{"compound": "Y3AsS2", "space_group": "P-3m1", "system": "(01-12) slab", "method": "DFT-r2SCAN", "remark": "on (01−12), with the saddle 0.04 eV below the gas", "ΔE‡_diss from H2O(g) (r²SCAN) [eV]": 0.00}
{"compound": "MgZr8", "space_group": "I4/mmm", "system": "(110) surface", "method": "DFT-r2SCAN", "remark": "on the Zr side of (110), with the saddle 0.74 eV below the gas", "ΔE‡_diss from H2O(g) (r²SCAN) [eV]": 0.00}